DFT results

Calculations on cubic MnCr₂V in F4̄3m, cubic with SevenNet-l3i5 (machine-learned potential) yield an arithmetic mean of the Voigt and Reuss shear moduli of 60.04 GPa, a Hill Young's modulus E_H of 167.4 GPa, an elastic stiffness coefficient c11 of 309.5 GPa, an elastic stiffness coefficient c12 of 239.2 GPa, an elastic stiffness coefficient c44 of 85.92 GPa and a polycrystalline Poisson's ratio ν (Hill average) of 0.394.
Calculations on a sheet of SnAs in R3m (2 layers) with HSE06+D3(BJ) yield an electron affinity χ of 4.2 eV.
With r2SCAN meta-GGA, we obtain for tetragonal Pt₄Co in I4/m, tetragonal an electronic DOS in a window of about ±0.2 eV centered on the Fermi energy of 1.004 states/eV per atom, a spin polarisation in the vicinity of the Fermi level of -32.77 % and a largest atomic spin magnetic moment of 2.198 μ_B.
Calculations on Ni2Cu4Al9 in P-3m1 with vdW-DF2 yield an electronic DOS in a window of about ±0.4 eV centered on the Fermi energy of 0.270 states/eV per atom.
Calculations on a substitutional N impurity at the C site (site 3 of 4) in monoclinic Si₂C in Cm, monoclinic (8.33% N doping) with r2SCAN meta-GGA yield a cell parameter a of 14.63 Å, a b-axis length of 3.293 Å, a c-axis lattice parameter of 7.247 Å, an average distance from the impurity site to its closest neighbour of 1.588 Å and a ΔV_atom/V_atom of -0.513 %.
With optPBE-vdW, we obtain for a neutral Ga interstitial in monoclinic ordered Ga₀.₃₇₅Al₀.₆₂₅As in Cm, monoclinic (supercell size: 64 atoms, reference: pure elements) (remark: doubtful: it includes the strain energy of another functional's geometry) an E_f of 3.0 eV.
Calculations on a substitutional N impurity at the O site (site 3 of 6) in rhombohedral AlInMg₃O₆ in R3m, rhombohedral (1/18 substitution) with DFT (PBEsol) yield a net spin magnetization integrated over the cell of 1 μ_B and a largest atomic spin magnetic moment of 0.490 μ_B.
Calculations on a substitutional Ca impurity at the Mg site (next to 1 Bi, 1 In and 10 Mg) in hexagonal BiInMg₁₄ in P6̄m2, hexagonal (1/42 substitution) with GAM yield an electronic DOS in a window of about ±0.4 eV centered on the Fermi energy of 0.455 states/eV per atom.
With HSE06@PBE, we obtain for cubic SnO₂ in Fd3̄m, cubic a calculated E_g^dir of 3.649 eV. Experimentally, SnO2 (rutile, P42/mnm) has a band gap of 3.5 eV.
Calculations on monoclinic Ag₂Pd₅(110) surface in C2/c, monoclinic (9.0 Å thick film) with DFT-LDA yield an electronic DOS in a window of about ±0.2 eV centered on the Fermi energy of 1.498 states/eV per atom.
With HSE06 hybrid DFT, we obtain for Pt substituting for Mn in AgCu2MnSe4 in I-42m (1 in 4) a net spin magnetization integrated over the cell of 7.104 μ_B and a largest atomic spin magnetic moment of 4.182 μ_B.
Calculations on a 2D sheet of trigonal Si₂Te₃ in P3̄1m, trigonal (number of layers: 3) with MS-PBEl yield an electronic DOS in a window of about ±0.2 eV centered on the Fermi energy of 0.340 states/eV per atom.
Calculations on hexagonal GaRuU in P6̄2m, hexagonal with DFT-LDA yield a magnetic moment of 0.4 μ_B/atom.
With r2SCAN-L, we obtain for the (110) surface of CsCl-type CaPd in Pm-3m (7.4 Å film) (remark: doubtful) an electronic DOS in a window of about ±0.2 eV centered on the Fermi energy of 0.369 states/eV per atom.
With DFT (PBEsol), we obtain for tetragonal In₃Au₂Sb in P4̄m2, tetragonal an electronic DOS in a window of about ±0.4 eV centered on the Fermi energy of 0.371 states/eV per atom.
With r2SCAN meta-GGA, we obtain for neutral antisite Pd on the Ge sublattice in orthorhombic Pd₄Ge in Cmmm, orthorhombic (30 atoms/cell) an electronic DOS in a window of about ±0.4 eV centered on the Fermi energy of 0.600 states/eV per atom.